First-principles data

| Formula | Space group | Case | Method | Remark | Formation energy [eV] |
|---|---|---|---|---|---|
| TaNb2VN4 (tantalum niobium vanadium nitride) | P3m1 | neutral vacant vanadium site (Va_V), 32-atom supercell, referenced to the pure elements | DFT-HSE06 | doubtful: it includes the strain energy of another functional's geometry | 4.11 |
| ZrCuGa intermetallic | Imm2 | neutral vacant copper site (Va_Cu), 24-atom supercell, referenced to the pure elements | SevenNet-0 (machine-learned potential) | - | 1.03 |
| Mo2Ru2CN | Pm | neutral nitrogen-on-ruthenium antisite (N_Ru) (next to 2 C and 1 N), 36-atom supercell, referenced to the pure elements | MACE-MPA-0 (machine-learned potential) | - | 0.93 |
| YSc4 intermetallic | C2/m | neutral scandium-on-yttrium antisite (Sc_Y), Y-rich environment, 30 atoms per supercell | r2SCAN+D3(BJ) | - | -0.15 |
| CaTi2IrO8 (calcium titanium iridium oxide) | Cmmm | neutral iridium-on-titanium antisite (Ir_Ti), 24-atom supercell, referenced to the pure elements | rev-vdW-DF2 | doubtful: it includes the strain energy of another functional's geometry | 6.69 |
| Ru2RhNi2Al5 intermetallic | P4mm | neutral vacant ruthenium site (Va_Ru) (14-fold site), 40-atom supercell, referenced to the pure elements | DFT (LDA) | doubtful: it includes the strain energy of another functional's geometry | 1.48 |
| Sn2S3Te | - | neutral vacant sulfur site (Va_S) (site 1 of 2) in a sheet, 36-atom supercell, referenced to the pure elements | DFT-HSE06 | doubtful: it includes the strain energy of another functional's geometry | 1.44 |
| TiMo3Se2Te6 | P3m1 | neutral vacant tellurium site (Va_Te) (site 3 of 6), 36-atom supercell, referenced to the pure elements | DFT-HSE06 | doubtful: it includes the strain energy of another functional's geometry | 2.93 |
| RbLiPdF6 (rubidium lithium palladium fluoride) | P312 | neutral vacant fluorine site (Va_F), 27-atom supercell, referenced to the pure elements | SevenNet-0 (machine-learned potential) | - | 2.01 |
| Li2TlBiCl6 (lithium thallium bismuth chloride) | R-3 | neutral interstitial thallium (Tl_i), 30-atom supercell, referenced to the pure elements | AM05 | doubtful: it includes the strain energy of another functional's geometry | 0.78 |
| CsFeMo2O8 (cesium iron molybdenum oxide) | P-3 | neutral vacant molybdenum site (Va_Mo), 36-atom supercell, referenced to the pure elements | r2SCAN+rVV10 | not the ground state; doubtful: it includes the strain energy of another functional's geometry | 11.25 |
| InGa2N2As | Imm2 | neutral vacant gallium site (Va_Ga) (next to 2 N), 30-atom supercell, referenced to the pure elements | DFT-PBEsol | - | 0.06 |